First-principles data

ZnTe (F-43m), perfect 60° dislocation, Burgers vector 1/2⟨110⟩, line along ⟨110⟩, glide plane (111), core structure: glide set, with a 5/7 ring and a single period, dipole array with cores 21 Å apart; HSE06 on r2SCAN geometries (remark: not checked against measurements; the cell has little or no gap, so it may not be converged); E/L (core + elastic), Te/Zn core average 0.771 eV/Å
silylated SiO2 (α-cristobalite, (101) face) with 2.4 –OSi(CH₃)₃ and 2.4 residual OH per nm², C atom (in a molecule with no bond to the surface; bonded to H and 2 C; one of 5 alike) of intact adsorbed aniline, surface concentration Γ = 0.61 nm⁻²; PBEsol ΔSCF on r2SCAN+rVV10 geometries (remark: its lab check passed, but had no case like this; one of several forms of this termination); binding energy E_b of the carbon 1s level with respect to the vacuum level of the surface without adsorbates (calibrated to one measured line) 289.15 eV
amorphous HfO2 with 6.7 OH per nm², aniline adsorbed, 1.19 nm² cell; r2SCAN+rVV10 (remark: not checked against measurements; one patch of a glass that a learned potential made); adsorption energy for molecular (undissociated) adsorption, negative if favorable -1.40 eV
gas-phase reaction Mo(NtBu)2(NMe2)2 + SiH4 → Mo(NtBu)2H(NMe2) + SiH3(NMe2); ωB97M-V (remark: not checked against measurements; a lower saddle may have been missed); ΔH^‡ at 298 K for one step, referenced to isolated reactants 41.7 kJ mol⁻¹; Gibbs free energy of activation at 298 K and 1 bar (one step, relative to separated reactants) 96 kJ mol⁻¹; Gibbs free energy of activation at 500 K and 1 bar (one step, relative to separated reactants) 132 kJ mol⁻¹; Gibbs free energy of activation at 700 K and 1 bar (one step, relative to separated reactants) 168 kJ mol⁻¹; entropy of activation at 298 K and 1 bar (elementary step, from separated reactants) -182 J/(mol K)
hydrogenated amorphous silicon carbonitride (SiCN:H) with 39% H (modelled as Si36N22C28H54), one Ar atom, at one cell's lowest site, centred 2.86 Å from the nearest atom of the undisturbed glass, closest contact Ar to H 2.88 Å, at rest; r2SCAN+rVV10 (remark: the glass is a bond-switching model); highest harmonic frequency of the guest (host atoms fixed) 60 1/cm; 2nd highest harmonic frequency of the guest (host atoms fixed) 20 1/cm
zincite (zinc(II) oxide), Pt at the Zn position (Pt_Zn), charge +2, spin 1, about C3v symmetry, nucleus: O with 1 Pt at 2.03 Å and 3 Zn at 2.05 Å, 2.03 Å from the atom with the most spin; DD-PBE0 on HSE06 geometries (remark: the ground state is unsure); ¹⁷O isotropic hyperfine coupling constant -1.95 MHz; oxygen-17 anisotropic hyperfine constant b, defined by A∥ = a + 2b 1.46 MHz; ¹⁷O C_Q -5.86 MHz; local spin population from Voronoi analysis 0.016 electrons
one Sb atom on suspended single-layer 1T-ZrS2 with a closest-spaced pair of V_S, one per face; r2SCAN+rVV10 (remark: not checked against measurements; may not be converged; the empty opening is metastable; leaving the opening costs more); through-plane migration barrier across the sheet from the landing site 1.90 eV
ruthenium monosilicide (#221), freestanding (100) thin film (t = 1.9 nm), 13 atomic layers thick, Si-terminated top and bottom, current in the [011] direction at 300 K; PBEsol + non-self-consistent spin-orbit coupling on rescaled r2SCAN geometries (remark: not checked against measurements); width-normalized ballistic conductance 15.2 G₀/nm; ballistic Landauer conductance per cross-sectional area G/A 0.623 ×10¹⁵ S/m²; Sharvin conductance per unit area relative to the bulk value 1.45; ratio of electrical conductivity to that of the bulk for a common constant relaxation time 0.788
clean (0001) surface of ruthenium, tricarbonyl(2,3-dimethylbutadiene)ruthenium adsorbed on a full inhibitor layer of acetic acid (bound by AcOH → C2H3O2* + ½ H2; 7.6 per nm²), 1.57 nm² supercell, gas pressure 10 Pa; transition-state theory on rev-vdW-DF2//r2SCAN+rVV10 (remark: not checked against measurements; with estimated vibrations); log10 of the equilibrium site occupancy (fraction of sites) by the intact molecule at 250 °C, neglecting reactions -11.9
monoclinic zirconium dioxide (#14), H–N complex (H_i–N_O), charge -1, spin 1/2, on the O site with 3 Zr at a mean 2.09 Å, about C1 symmetry, nucleus: Zr with 6 O at 2.13 to 2.28 Å, 1 N at 2.17 Å and 1 H at 2.41 Å, with the most spin; r2SCAN on HSE06 geometries (remark: not checked against measurements; this charge is never the stable one); quadrupolar coupling constant of ⁹¹Zr 21.3 MHz
gas-phase dissociative ionization e⁻ + MnMe(CO)2 → Mn(CO)2⁺ + CH3 + 2 e⁻; B2GP-PLYP-D3(BJ)//ωB97X-D3(BJ) (remark: not checked against measurements; spin-contaminated); thermochemical threshold E_th(0 K) 8.28 eV
IrAl (Pm-3m), Ni on Ir's site; GGA-PBEsol (remark: it's magnetic in only some functionals); m_loc(Ni defect), sign relative to the total moment of the cell 0.00 Bohr magnetons
Ba-substituted perovskite SrTiO3 (1 Ba on Sr sites per 4 formula units), (111) film at -2% biaxial strain, space group Pm, pseudocubic axes a ≤ b ≤ c, single domain at 0 K and fixed strain; DFT-LDA (remark: the same calculation in r2SCAN+rVV10 missed its lab check; functionals disagree on how polar it is; for one orientation of the dopants; the cell is polar, so this may be a frozen ferroelectric's response; r2SCAN+rVV10 missed a lab check of how strain shifts anatase's soft mode; omits the quantum motion that keeps real SrTiO3 non-polar); electric-field-induced polarisation at 1 MV/cm along the softer of the two film-normal directions 27.15 μC cm⁻²; stored energy density U (E = 1 MV/cm, out of plane, softer polarity) 10.35 J/cm³
neutral Y atom interacting with a neutral Rh atom in vacuum, lowest-energy state found, with respect to the isolated atoms; scalar-relativistic Hartree-Fock (remark: not checked against measurements); pair potential V(r) at r = 1.3 Å 42.23 eV; pair potential V(r) at r = 1.4 Å 25.19 eV; pair potential V(r) at r = 1.5 Å 14.61 eV; pair potential V(r) at r = 1.6 Å 8.174 eV; pair potential V(r) at r = 1.8 Å 2.275 eV; pair potential V(r) at r = 2 Å 0.588 eV
BN (F-43m), Si on N's site, charge -1; GGA-PBEsol; Si self-force constant (same in all directions) 45.8 eV/Å²
Si dangling bond (Si₂Ge back-bonds) near the interface of HfO2/SiO2 with Si0.5Ge0.5(001) strained to the Si lattice, 0.6 Å into the Si0.5Ge0.5 from interface 4, the lower (001) face of Si0.5Ge0.5 against SiO2, total charge 0, reaction: Si• + H2 → Si-H + H; HSE06 hybrid DFT (remark: one path at one site in one model; the released atom ends up bonded, not free; the products have a lower arrangement; this method missed its lab check); E_FS relative to neutral DB + H2(g) 0.56 eV
Hf(OMe)4 adsorbed on bare W(110), molecular adsorption, coverage 0.88 nm⁻²; vdW-DF2 (remark: the same calculation in r2SCAN+rVV10 missed its lab check; counts from the monomer, though the vapour can be largely dimers); adsorption energy E_ads (negative = exothermic) -2.28 eV
amorphous gallium-zinc oxide (1:2 Ga:Zn), O atom (bonded to 2 Ga and 1 Zn; 3.39 Å from the defect) at an O vacancy holding one H (charge -1; as H on metal; the missing O was bonded to 2 Ga and 1 Zn; nearest metals Ga at 1.6 Å, Ga at 1.7 Å, Zn at 2.1 Å, Zn at 2.6 Å and Zn at 3.5 Å); HSE06 on r2SCAN geometries (remark: such values missed their lab check; a learned potential made the glass; metals trap two of the electrons, and in HSE06 such forms are almost never as stable as charge +1); ¹⁷O C_Q 5.54 MHz
gas-phase reaction WBr5 + H2 → WHBr4 + HBr; CCSD(T)//ωB97M-V (remark: not checked against measurements; spin-orbit coupling is treated only roughly); ΔH^‡ at 298 K for one step, referenced to isolated reactants 92.1 kJ mol⁻¹
diplatinum silicide (#139), Pt vacancy defect (Vac_Pt); RPBE + defect scattering theory (remark: not checked against measurements; spin-orbit coupling would change it); average residual resistivity per at.% over crystal directions, dilute limit 6.97 μΩ cm per at.%
Aurivillius-phase SrBi2Ta2O9 (Cmc21), Cd on Bi's site; r2SCAN meta-GGA (remark: this charge state isn't settled); shortest Cd–O bond length, q = +1 2.25 angstrom; off-center displacement of Cd (charge state +1) 0.20 angstrom; shortest Cd–O bond length, q = -1 2.27 angstrom; off-center displacement of Cd (charge state -1) 0.13 angstrom
the reaction N2H4* → NH2NH* + H* on Mo(110) precovered with 8.9 Cl per nm², 1.12 nm² cell; optB88-vdW//rev-vdW-DF2 (remark: the same calculation in rev-vdW-DF2 missed its lab check on clean surfaces' barriers; the layer rearranges into a higher form than its reference, and a lower one may exist; the barrier may be too high, as the path starts above the reactants' lowest state); transition-state energy relative to the adsorbed reactant 1.16 eV; E_a of the reverse step, with the products adsorbed apart as the reference 1.54 eV
vacancy-compensated Ni-doped Pca2₁ HfO2, Ni on 3.12% of cation sites and vacancies on 1.56% of O sites, fully relaxed at zero stress, one Hf31NiO63 special quasirandom structure, uniform switching path that exchanges the polar and spacer layers; r2SCAN meta-GGA (remark: the same calculation in r2SCAN+rVV10 missed its lab check; another path to the same state is lower; real films switch at far lower fields); intrinsic coercive field for forward switching, from the steepest slope of the energy path 18.6 MV/cm; intrinsic switching field from the maximum slope of the energy path, backward 14.4 MV/cm
SiHMe3 adsorbed on amorphous Si3N4 with 4.3 NH2 and 4.3 NH per nm², molecular adsorption, coverage 0.86 nm⁻²; r2SCAN+rVV10 (remark: one small patch, and a learned potential made the glass; the surface is metastable, as it has a lower form; at best metastable, as a reacted form is lower in r2SCAN+rVV10); minimum non-bonding separation of adsorbate H from surface Si 2.98 angstrom
polar orthorhombic (Pca21) Hf0.5Zr0.5O2 with uncompensated vacancies on 1.56% of the O sites, (111) film at -2% biaxial strain, one quasi-random Hf16Zr16O63 cell; r2SCAN meta-GGA (remark: not checked against measurements); a-axis length 5.216 angstrom; b lattice parameter 5.020 angstrom; lattice constant c 5.040 angstrom
elementary step SiN(C(CH3)(NCH3))(CH3)* → Si* + Me-amd* over Ir(111), Me-amd: N,N'-dimethylacetamidinate; optB88-vdW//rev-vdW-DF2 (remark: the same calculation in rev-vdW-DF2 missed its lab check); transition-state energy relative to the adsorbed reactant 0.12 eV
amorphous In-Ga-Zn oxide (In:Ga:Zn = 3:1:1), O atom (bonded to 2 In and 2 Zn; 3.38 Å from the defect) at an O vacancy holding one H (charge -1; as H on metal; the missing O was bonded to 2 In and 1 Zn; nearest metals Ga at 1.1 Å, Zn at 1.8 Å, Zn at 2.0 Å, In at 3.3 Å and Zn at 3.4 Å); r2SCAN meta-GGA (remark: such values missed their lab check; a learned potential made the glass; it may ionize in a larger cell; metals trap two of the electrons, and in HSE06 such forms are almost never as stable as charge +1); ¹⁷O C_Q 2.58 MHz; asymmetry η_Q of the quadrupole coupling tensor 0.60
ruthenium interstitial in amorphous HfAl2O5, charge state q = 0, arithmetic mean over cells; HSE06 on r2SCAN geometries (remark: not checked against measurements; a learned potential made the glass; an electronic state is unsure; a lower path may be missing; a saddle is unconfirmed); E_m (10 Å, from lowest-energy site) 3.04 eV
amorphous TiO2 with 4.1 OH per nm², reaction O-H* + TiCl4 → O-TiCl3* + HCl at a full inhibitor layer of aniline (bound by aniline + OH* → C6H6N* + H2O; 2.7 per nm²), less one molecule per cell,, 1.46 nm² cell, gas at 10 Pa; transition-state theory on optB88-vdW//r2SCAN+rVV10 (remark: not checked against measurements; one patch of a glass that a learned potential made; with estimated vibrations); Arrhenius activation energy of the surface reaction starting from the adsorbed state at 250 °C 0.94 eV; log10 of the rate constant from the adsorbed state in s⁻¹ at 250 °C 4.0; log10 of the reverse rate constant in s⁻¹ at 250 °C 11.3; activation energy from the local Arrhenius slope for gaseous product desorption at 250 °C 0.32 eV; base-10 logarithm of the product desorption rate constant in s⁻¹ at 250 °C 12.1; log10 of the probability of reaction per gas-surface collision at 250 °C 0.0
Yb-doped rocksalt GaN with 25% of the cation sites substituted, zero stress, one Ga36Yb12N48 special quasirandom structure (SQS); r2SCAN meta-GGA (remark: the same calculation in r2SCAN+rVV10 missed its lab check); ΔE relative to wurtzite 567.8 meV per formula unit
gaseous CF3COOH, name: trifluoroacetic acid; r2SCAN-D4//ωB97X-D3(BJ) (remark: not checked against measurements; the ion is at best metastable); anion vertical electron detachment energy (VEDE) 1.24 eV
gas-phase ion-pair formation e⁻ + Si(NH2)(OMe)3 → Si(NH2)(OMe)2⁺ + OCH3⁻ + e⁻; ωB97M-V//ωB97X-D3(BJ) (remark: not checked against measurements); thermochemical threshold E_th(0 K) 9.54 eV